First-principles data

Calculations on SmScO3 [Pnma] with r²SCAN yield a shortest Sc–O distance of 2.09 angstrom and a shortest Sm–O distance of 2.29 angstrom. With r²SCAN, we obtain for Ce2CmO6 [P-3m1] a R at λ = 450 nm of 31 %, a R at λ = 550 nm of 27 %, a R at λ = 633 nm of 26 % and a R at λ = 650 nm of 26 %. With r2SCAN+rVV10, we obtain for Ba(H2S)(SH)2 [Pmc2_1] a ⟨V_Bader⟩(Ba) of 27.0 Å³, a ⟨V_Bader⟩(H) of 6.4 Å³ and a ⟨V_Bader⟩(S) of 31.3 Å³. Calculations on CsLiTcI6 [P312] with HSE yield a calculated smallest direct gap of 2.04 eV. Calculations on Sc3MgC [Pm-3m] with r²SCAN yield a fractional change in magnetic moment per fractional change in volume of -0.49 and a bulk modulus B of 88.1 GPa. With r²SCAN, we obtain for BaIn6 [P4/nbm] a free-carrier plasma frequency of 3.58 eV, a v_F,rms of 7.21 ×10⁵ m/s, a ρλ of 29.8 ×10⁻¹⁶ Ω m², a ħω_p,min of 2.40 eV, a max. plasma freq. of 4.05 eV and a resistivity × MFP along the best axis of 24.0 ×10⁻¹⁶ Ω m². Calculations on La2Pd5Cu5 [Pmmm] with r²SCAN yield a ⟨V_Bader⟩(La) of 20.7 Å³, a ⟨V_Bader⟩(Pd) of 18.0 Å³ and a ⟨V_Bader⟩(Cu) of 14.2 Å³. With r²SCAN, we obtain for Zr3Al3C [Fd-3m] a shortest Zr–C distance of 2.31 angstrom and a shortest Al–Al distance of 2.69 angstrom. Calculations on Ca4Pd2Au5 [P2/m] with r²SCAN yield a spectral width of the hyperbolic regime of 0.00 eV and a mean imaginary part of the interband dielectric function from 800 to 2500 nm of 25. Calculations on NaSrYCl6 [P-31c] with r2SCAN+rVV10 shifted to the HSE06 gap yield an optical absorption edge at 1 μm⁻¹ (direct transitions only) of 6.52 eV, a calculated absorption onset energy minus bandgap of 0.26 eV, an optical absorption edge at 10 μm⁻¹ (direct transitions only) of 6.64 eV, an optical absorption coefficient for vertical transitions at a wavelength of 589 nm of 0.00 per μm and a maximum theoretical PV efficiency for a 0.5-micrometer-thick absorber (direct absorption only) of 0.0 %. With r²SCAN, we obtain for the 99Ru Mössbauer effect in Bi5Ru2O12 [C2/m] a ruthenium isomer shift referenced to metallic ruthenium of -0.17 mm/s, a Ru quadrupole interaction eQV_zz of -0.10 mm/s, a ruthenium electric field gradient (V_zz) of -1.29 ×10²¹ V/m² and a η_Q(Ru) of 0.78. With r²SCAN, we obtain for Sc3Pd12Bi [P4/mmm] a Bi 6p electron count per atom (filled states) of 2.9 and a Bi 6p-band center vs. E_F (occupied states) of -4.67 eV. Calculations on Na6Si2Se7 [C2/c] with r2SCAN+rVV10 shifted to the HSE06 gap yield a refractive index in the long-wavelength limit of 2.13, an electronic part of the relative permittivity (ε_el) of 4.52, a n at 589 nm of 2.23, a long-wavelength Δn of 0.014, a Δn at 589 nm of 0.016 and a V_d of 15. With r2SCAN+rVV10, we obtain for KGa2Cl7 [Pna2_1] an energy separation between the two highest valence bands of 0.00 eV. With r²SCAN, we obtain for Rb4AcNp3O12 [Im-3m] an electron DOS effective mass of 7.5 m_0, an effective conduction band density of states (300 K) of 5.1e+20 cm^-3, an energy difference from the first conduction band to the next with the same spin of 0.00 eV, a hole density-of-states effective mass of 14 m_0, a 300 K effective density of valence-band states N_V of 1.3e+21 cm^-3 and a valence-band separation E_v1 − E_v2 within the VBM spin channel of 0.39 eV. Calculations on CaLa5In4 [P4/mmm] with r²SCAN yield a mean atomic volume of 32.9 A^3/atom. With r²SCAN, we obtain for BaLaPd2Ga2 [P-3m1] a single-crystal elastic constant C11 of 90.5 GPa, a single-crystal elastic constant C12 of 68.6 GPa, a single-crystal elastic constant C13 of 49.6 GPa, a single-crystal elastic constant C33 of 61.5 GPa, a single-crystal elastic constant C44 of 10.6 GPa and a single-crystal elastic constant C14 of -1.6 GPa. Calculations on AgPuF6 [R-3] with r²SCAN yield a mean atomic volume of 18.4 A^3/atom. Calculations on Co2Ge3O8 [C2/m] with r2SCAN+U yield a valence-band separation E_v1 − E_v2 within the VBM spin channel of 0.00 eV. With r²SCAN, we obtain for ErMn12 [I-4m2] a rigidity modulus of 62.1 GPa, an E of 143 GPa, a lateral contraction ratio ν of 0.15, a theoretical density of 6.69 g/cm3, a bulk modulus B of 67.6 GPa and an elastic anisotropy (universal index) of 0.30. With r²SCAN, we obtain for Y2AgSn3 [Fmmm] a free-carrier plasma frequency of 3.39 eV, a v_F,rms of 5.65 ×10⁵ m/s, a ρλ of 25.7 ×10⁻¹⁶ Ω m², a ħω_p,min of 3.01 eV, a max. plasma freq. of 3.95 eV and a resistivity × MFP along the best axis of 19.5 ×10⁻¹⁶ Ω m². With r2SCAN+rVV10, we obtain for Tl3InF4 [Pmn2_1] a ⟨V_Bader⟩(Tl) of 27.2 Å³, a ⟨V_Bader⟩(In) of 24.6 Å³ and a ⟨V_Bader⟩(F) of 13.7 Å³. With r²SCAN, we obtain for Fe14CoRu [Cmmm] a formation enthalpy of -0.02 eV per atom. With r²SCAN, we obtain for YbMg2Cu9 [P6_3/mmc] a spectral width of the hyperbolic regime of 0.00 eV and a mean imaginary part of the interband dielectric function from 800 to 2500 nm of 55.